Computed values

r²SCAN+rVV10 predicts that the etch step *Nb + *Br → NbBr(g) (the Nb is an adatom, and takes Br from the terrace) on Nb(110) with a terrace Br density of 0.8 per nm² (1.23 nm^2 surface supercell) (remark: not checked against measurements; the open-shell product is less sure) has an overall reaction energy to the desorbed products of 5.97 eV and a reaction energy of the product desorption step of 5.77 eV.

RPBE ΔSCF on r²SCAN+rVV10 geometries predicts that an O atom (in CO; bonded to C) of the adsorbed product of the step Ru(dmbd)(CO)3 → Ru(dmbd)(CO)2* + CO* (dmbd = 2,3-dimethylbutadiene) on bare (0001)-oriented cobalt surface (at a coverage of 1.19/nm²) (remark: not checked against measurements; the product may have lower forms) has an O 1s binding energy plus the adsorbate-free surface's work function, minus the 1s binding energy of O bonded to C in gas-phase Ru(dmbd)(CO)₃ of -3.47 eV.

HSE06 ΔSCF on r²SCAN+rVV10 geometries gives a surface O atom (bonded to 2 Si, and to Si of the adsorbate; 0.7 Å below the adsorbate-free surface's top heavy atom) beside intact adsorbed Si(nPr)(OMe)3 on dehydrated amorphous SiO₂ with strained, exposed Si sites and 1.4 free OH/nm² (at a coverage of 0.69/nm²) (remark: its lab check passed, but had no case like this; one small patch, and a learned potential made the glass; the surface is metastable, as it has a lower form) an EB(O 1s) (adsorbate-free surface E_vac = 0, calibrated to one experimental line) of 538.36 eV and an O 1s binding energy shift relative to the substrate peak of 0.20 eV.

B3LYP-D4/C-PCM predicts that the first intermediate in the aqueous cleavage of the Si-N bond of Si(NH2)2(OH)-NHSiH3 (a cluster model of silicon nitride) by water (3 further explicit waters, in pure water, associative path; at this point: adduct) has a silicon–nitrogen separation along the bond to the leaving group of 1.744 Å.

DFT (r2SCAN) gives an O atom (bonded to 1 In, 1 Ga and 2 Zn; 2.72 Å from the defect) at an O vacancy (charge +2; the missing O was bonded to 1 Ga and 3 Zn; nearest metals Ga at 2.3 Å, Zn at 2.6 Å, Zn at 3.1 Å, Zn at 3.5 Å and Ga at 3.6 Å) in InGaZnO₄ in a low-density amorphous state at 5.53 g/cm³ (remark: not checked against measurements; a learned potential made the glass; without the cell's charged background, about 0.2 eV higher per unit of positive charge; with the core hole its sign may differ) a ΔEB(O 1s, initial state) with respect to the pristine-film O average of 0.52 eV and an initial-state chemical shift of the O 1s XPS binding energy from the same atom's defect-free value of 0.51 eV.

harmonic transition-state theory on optB88-vdW//rev-vdW-DF2 predicts that the reaction Mo(CH3C(O)CHC(CH2)O)(acac)* → Mo(acac)* + CH3C(O)CHC(CH2)O* on Mo(321) (acac: acetylacetonate) (remark: the same calculation in rev-vdW-DF2 missed its lab check on barriers; the barrier may be too low, as DFT didn't follow the whole path) has a log10 of the forward rate constant in s⁻¹ at 200 °C of -4.0, a log10 of the forward rate constant in s⁻¹ at 300 °C of -0.9, a log10 of the forward rate constant in s⁻¹ at 400 °C of 1.3 and a log10 of the reverse rate coefficient in s⁻¹ per surface site at 300 °C, for unit coverages of the reacting species of -6.3.

HSE06 (partly with r²SCAN force constants) + T-matrix and Boltzmann transport predicts that germanium incorporated on the carbon sublattice in 4H-carborundum (polytype 4H, C h-site, defect charge +2, spin 2S = 2, no carrier-phonon scattering, N_def = 1×10²⁰ cm⁻³) (remark: the same calculation in r2SCAN missed its lab check on dopants that give free carriers; the defect's scattering is probably a little low; leaves out scattering by the defect's spin or reorientation; rough, as its electronic state depends on the k-points; the force constants are rough) has an average rate of phonon scattering by defects at 2 THz from bond-stiffness changes alone of 110 ns⁻¹, an average rate of phonon scattering by defects at 3 THz from bond-stiffness changes alone of 440 ns⁻¹, an average rate of phonon scattering by defects at 4 THz from bond-stiffness changes alone of 130 ns⁻¹, an average rate of phonon scattering by defects at 6 THz from bond-stiffness changes alone of 170 ns⁻¹, an average rate of phonon scattering by defects at 8 THz from bond-stiffness changes alone of 240 ns⁻¹ and an average rate of phonon scattering by defects at 12 THz from bond-stiffness changes alone of 140 ns⁻¹.

rev-vdW-DF2 gives Al(N(CH₃)₂)F* → AlF* + N(CH₃)₂* on the Al-terminated Al₃Ta(110) surface a TS Al···N distance (bond cleavage) of 2.82 Å, a TS imaginary mode frequency with a frozen slab (absolute value) of 190 cm⁻¹, a Q_ads^TS (Bader, net) of -0.75 e and a zero-point energy contribution to the forward activation barrier of -0.04 eV.

r²SCAN+rVV10 predicts that 4H-type DyAlO₃ (no external stress) (remark: not checked against measurements; the 4H hexagonal cell's phonons weren't tested) has an energy with the perovskite phase taken as zero of 596.9 meV per formula unit.

rev-vdW-DF2 on r²SCAN+rVV10 geometries predicts that Fe single atom on defective free-standing 1H-WSe₂ monolayer with a four-atom vacancy (1 W + 3 neighbouring Se) cut from the upper side (remark: the same calculation in r2SCAN+rVV10 missed its lab check; the top is a crossing of two electronic states) has an energy at the penetration transition state, referenced to the free atom of -5.07 eV and an energy at the top of the pass-through path measured from the adatom state on the pristine monolayer of -3.53 eV.

rev-vdW-DF2 predicts that the (111) surface of TiSi (Pnma) (outer planes as cut: Si/Ti/Si/Ti at depths of 0.0/0.6/0.8/1.0 Å, axes: 6.5 × 3.6 × 5.0 Å) (remark: not checked against measurements) has a surface energy per unit area of 2.10 J/m².

ωB97M-V/SMD//B3LYP-D4 predicts that the aqueous cleavage of the Si-O bond of Si(CH2NH2)(OH)2-OSiH3 (a cluster model of a low-k film or a silane's monolayer) by water (helped by H3PO4) (3 additional explicit H₂O, etchant at 1 mol L⁻¹, associative reaction path) (remark: this method missed its lab check) has a free energy of the product complex with respect to the isolated reactants at 25 °C of -31.1 kJ/mol.